Calculated properties

With rev-vdW-DF2 with HSE06 band edges, we obtain for Al on Ti's site in rhombohedral BaTiO3 (space group R3m) (with the pure elements as reservoirs) (remark: not checked against measurements) an E$_{form}$ (E$_{F}$ at midgap) of 2.15 eV and a thermodynamically stable charge state at E$_{F}$ = E$_{VBM}$ + E$_{g}$/2 of -1 e.
With r²SCAN+rVV10 with HSE06 band edges, we obtain for an O interstitial (O$_{\mathrm{i}}$) in 2H-tungsten disulfide (space group P6$_{3}$/mmc) (with the pure elements as reservoirs) (remark: a lower state may be missing; not checked against measurements) an E$_{form}$ (E$_{F}$ at midgap) of -0.05 eV and a thermodynamically stable charge state at E$_{F}$ = E$_{VBM}$ + E$_{g}$/2 of 0.00 e.